Computed values

HSE06 run on Hg6Ge2O7 [C2/m, no. 12] finished: calculated band gap = 2.46 eV
HSE06 run on C11H22N2S4 [P2_1, no. 4] finished: calculated band gap = 4.08 eV
HSE06 run on CsAgAl2Br8 [P-3, no. 147] finished: calculated band gap = 4.48 eV
HSE06 run on LiFePO4 [Pnma] finished: calculated band gap = 4.10 eV
HSE06 run on Sr2CaAu6 [P6/mmm, no. 191] finished: calculated band gap = 0.00 eV
HSE06 run on AgCu3S3 [R-3] finished: calculated band gap = 0.00 eV
HSE06 run on PdIn6Sn2 [Amm2, no. 38] finished: calculated band gap = 0.00 eV
r2SCAN run on Sc5Co2Ga [I4/mcm, no. 140] finished: calculated band gap = 0.00 eV
r2SCAN run on Hf4GaSnC2 [P-6m2, no. 187] finished: calculated band gap = 0.00 eV
HSE06 run on Na2SrUF8 [I-4m2, no. 119] finished: calculated band gap = 3.43 eV
HSE06 run on AlNbO4 (aluminium niobate) [C2/m, no. 12] finished: calculated band gap = 4.50 eV
r2SCAN run on In4Ga3Sn [Pc, no. 7] finished: calculated band gap = 0.00 eV